First-principles data

- gas-phase reaction Al(CH3)Br2 → Al(CH3)Br + Br: a collision-limit estimate on ωB97M(2)//PBE0-D3(BJ) with Lindemann falloff (remark: not checked against measurements) log10 of an upper bound on the rate constant in s⁻¹ at 300 °C, in 100 Pa of N₂ -22.2
- the gas-phase reaction CH3C(CH3)NCHCH2 → CH3C(CH2)NCHCH2 + H: a collision-limit estimate on CCSD(T)//PBE0-D3(BJ) with Lindemann falloff (remark: not checked against measurements) log10 of an upper bound on the rate constant in s⁻¹ at 300 °C, in 100 Pa of N₂ -16.4